Simulation summary

At the PBEsol on r2SCAN+rVV10 geometries level, a freestanding (011)-oriented ZrO₂ thin film 8 cation layers thick, cut from the ferroelectric orthorhombic Pca2_1 phase (c as polar axis, positive polar surface functionalized with NH₂⁻ and negative one with H⁺, areal density 1 per 38 Å² each) (remark: not checked against measurements; sensitive to the arrangement of H) shows a difference in vacuum energy level, positively poled face minus negatively poled face of 0.71 eV.